First-principles data

formula	symmetry	functional	remark	energy of mixing from BaCuTe2 and PbCuTe2 in the P4/nmm structure [meV/atom]
Cu4PbBa3Te8	I4mm	PBEsol	doubtful: the cell and its end members may not have kept one structure	-3.861